First-principles data

compound	symmetry	functional	result
intermetallic Y2Cu2Sn	P4/mbm	DFT-r2SCAN	avg. Bader vol. (Y) 16.1 Å³; avg. Bader vol. (Cu) 20.8 Å³; avg. Bader vol. (Sn) 31.1 Å³
intermetallic Ti3FeNi2	P4/mmm	DFT-r2SCAN	Ti 3d contribution to N(EF) in states per eV per Ti atom 0.79; Fe 3d contribution to N(EF) in states per eV per Fe atom 0.45; Ni 3d contribution to N(EF) in states per eV per Ni atom 0.57
intermetallic LaPd4In2Al	R-3m	DFT-r2SCAN	hyperbolic window width 0.00 eV; average interband dielectric loss factor ε″ over the 800–2500 nm band 32
intermetallic CaGa4Al	P6/mmm	DFT-r2SCAN	imaginary dielectric function ε2 (interband only) at 0.5 eV 87; imaginary dielectric function ε2 (interband only) at 0.75 eV 41; imaginary dielectric function ε2 (interband only) at 1 eV 42; imaginary dielectric function ε2 (interband only) at 1.25 eV 44; imaginary dielectric function ε2 (interband only) at 1.5 eV 30; imaginary dielectric function ε2 (interband only) at 2 eV 32
barium europium neptunium oxide Ba2EuNpO6	P-1	r²SCAN+U	volume 16.9 A^3/atom
SrNi2AsN	Cmcm	DFT-r2SCAN	calculated band-gap energy 0.00 eV
SrEuAg2S2F2	P4mm	DFT-r2SCAN	Ag 4d PDOS per atom integrated over occupied states 9.8; Ag 4d-band center vs. EF (occupied states) -5.48 eV; Eu 5d PDOS per atom integrated over occupied states 0.9; Eu 5d-band center vs. EF (occupied states) -5.68 eV; Eu 4f PDOS per atom integrated over occupied states 6.9; Eu 4f-band center vs. EF (occupied states) -0.17 eV
La3RuIn	P-1	DFT-r2SCAN	La 5d contribution to N(EF) in states per eV per La atom 0.74; La 4f contribution to N(EF) in states per eV per La atom 0.085; Ru 4d contribution to N(EF) in states per eV per Ru atom 0.41; In 5s contribution to N(EF) in states per eV per In atom 0.030; In 5p contribution to N(EF) in states per eV per In atom 0.56
ordered Ta0.5Nb0.5Zn	P4/mmm	DFT-r2SCAN	Ta 5d contribution to N(EF) in states per eV per Ta atom 0.73; Nb 4d contribution to N(EF) in states per eV per Nb atom 0.66; Zn 3d contribution to N(EF) in states per eV per Zn atom 0.014
strontium rhodium silicide SrRhSi	P213	DFT-r2SCAN	stiffness matrix element C11 90.4 GPa; stiffness matrix element C12 76.7 GPa; stiffness matrix element C44 16.5 GPa
potassium calcium actinium selenide KCa2AcSe4	P2/m	DFT-r2SCAN	r2SCAN Eg w/o SOC 1.81 eV
intermetallic Nb3IrPt2	P4/mmm	DFT-r2SCAN	plasma frequency ωp 6.27 eV; root-mean-square Fermi velocity 6.29 ×10⁵ m/s; ρ0 × λ 8.29 ×10⁻¹⁶ Ω m²; lowest plasma frequency ωp 4.68 eV; largest principal value of ωp 6.93 eV; product of resistivity and electron mean free path along the most favourable axis 6.70 ×10⁻¹⁶ Ω m²
thallium calcium cadmium fluoride Tl3CaCd2F9	P-3m1	DFT-r2SCAN	energy above the ground-state hull 19 meV atom⁻¹; cohesive energy Ec 3.81 eV/atom; theoretical density 6.71 g/cm^3; formation energy with SOC -2.546 eV/atom
rubidium thallium protactinium bromide Rb2TlPaBr8	P2/m	r²SCAN+rVV10	avg. Bader vol. (Rb) 29.4 Å³; avg. Bader vol. (Tl) 34.6 Å³; avg. Bader vol. (Pa) 19.0 Å³; avg. Bader vol. (Br) 42.2 Å³
ZnGaAsS	R3m	DFT-r2SCAN	principal EFG component Vzz at the S site 2.07 ×10²¹ V/m²; asymmetry parameter η of the S EFG tensor 0.00; absolute value of eQV_zz/h at the sulfur nucleus 3.48 MHz; frequency of the uppermost S NQR line 1.74 MHz
intermetallic PdIn2Ga3	P63/mmc	DFT-r2SCAN	nearest-neighbour Ga–Ga distance 2.69 Å; shortest Pd–Ga distance 2.74 Å; shortest In–Ga distance 3.17 Å